compound, space group, system, functional, remark, result
Ta6RhPt5, Immm, "neutral Pt-on-Ta antisite (next to 6 Pt, 2 Rh and 4 Ta), 36-atom cell, from the pure elements", r2SCAN meta-GGA, -, defect formation energy 0.28 eV
CdPb₅Se₃Te₃, "Pmm2, No. 25", -, r2SCAN meta-GGA, -, unit-cell edge length a 4.438 Å; lattice parameter b 6.298 Å; unit cell dimension c 13.43 Å
Ta2Fe3Sn, P63/mmc, -, mTASK, -, DOS within ~0.4 eV of E_F 0.856 states/eV per atom; near-E_F spin polarization 20.62 %; largest single-site spin moment (m_max) 2.707 Bohr magnetons
InCuSc, "P6̄2m, No. 189", "(101̄0)-oriented surface, 19.0 Å film", r2SCAN meta-GGA, -, surface energy per unit area 1.54 J/m²
InScMgCa, "F4̄3m, No. 216", "Li on the Mg site (Li(Mg)), 1 in 8", r2SCAN+SOC, doubtful: it includes the strain energy of another functional's geometry, energy of substitution -0.01 eV
AlNiLa₃S₇, "P6₃, No. 173", -, HSE12, not the ground state, calculated largest energy gap near the Fermi level 3.323 eV; calculated E_LUMO − E_HOMO 3.323 eV; largest single-site spin moment (m_max) 1.617 Bohr magnetons
Mn₂As, -, "(110)-oriented slab, about 8 Å thick, with Cu for the outermost Mn", HSE06 hybrid DFT, -, DOS within ~0.2 eV of E_F 0.210 states/eV per atom; near-E_F spin polarization 37.41 %; largest single-site spin moment (m_max) 4.080 Bohr magnetons
HfPtCuIn, F-43m, "neutral Hf vacancy, 32-atom cell", DFT (PBEsol), -, DOS within ~0.4 eV of E_F 0.430 states/eV per atom
Ag₂Pd₃Y₃, "P6₃/mcm, No. 193", -, DFT (PBEsol), -, DOS within ~0.4 eV of E_F 0.633 states/eV per atom
Co3Zn, P4/mmm, -, DFT (PBEsol), -, total magnetic moment per atom 1.08 μB/atom
ScZr4N5, I4/m, -, DFT (PBEsol), -, calculated E_gap 0.00 eV
TiWCu, P4/nmm, -, r2SCAN meta-GGA, -, stiffness matrix element C33 311.4 GPa; stiffness matrix element C44 82.43 GPa; polycrystalline Poisson's ratio ν (Hill average) 0.298; isotropic aggregate V_P 5.291 km s⁻¹; polycrystalline transverse sound velocity 2.837 km s⁻¹; θ_D^el 386.2 K
VSe₂, -, "I on the Se site (I(Se)) in a sheet, 12.5% I", HLE16, -, M_tot per cell 5 Bohr magnetons; largest single-site spin moment (m_max) 2.300 Bohr magnetons
NbTiSi₄, "C2/m, No. 12", "(110)-oriented surface, 10.2 Å film", DFT (PBEsol), -, work function φ 3.66 eV
ZnCdMg₂Se₄, "P3m1, No. 156", "neutral missing Cd atom (v(Cd)), 32-atom cell", DFT (PBEsol), doubtful, M_tot per cell 0.106 Bohr magnetons; largest single-site spin moment (m_max) 0.031 Bohr magnetons
Nb₂Ta₂Ti, "C2/m, No. 12", "(110)-oriented surface, 4.3 Å film", r2SCAN meta-GGA, -, DOS within ~0.2 eV of E_F 1.298 states/eV per atom
Ni₂PtRuSi₈, "P1̄, No. 2", "Li on the Ni site (Li(Ni)), 1 in 6", r2SCAN meta-GGA, -, DOS within ~0.4 eV of E_F 0.251 states/eV per atom
Ga₂Mn₂Sc₂C, "C2/m, No. 12", "(100)-oriented surface, 8.7 Å film", MACE-MPA-0 (machine-learned potential), -, surface energy per unit area 1.74 J/m²
La2GaSb4, P-4m2, "neutral Ga-on-La antisite, 28-atom cell, from the pure elements", PET-OMAD-S (machine-learned potential), doubtful: it relaxed to a cell whose proportions differ from the given one's by over 8%, defect formation energy 2.98 eV
Y5As3, P63/mcm, "Hf substituting for Y (15-fold site), 1 in 20", r2SCAN meta-GGA, -, DOS within ~0.4 eV of E_F 0.638 states/eV per atom
GaNa₄I₅, "C2/m, No. 12", "(010)-oriented surface, 9.1 Å film", HSE06 hybrid DFT, -, ionisation energy 5.72 eV
V₂Ti₂GeSi, "P4mm, No. 99", -, SG4, -, DOS within ~0.4 eV of E_F 0.598 states/eV per atom
Ga₃InPSb₃, "P1, No. 1", "(010)-oriented surface, 6.4 Å film", DFT (PBEsol), -, surface energy per unit area 0.53 J/m²
CuZr₆As₂, "P6̄2m, No. 189", -, DFT (PBEsol), -, calculated E_gap 0.00 eV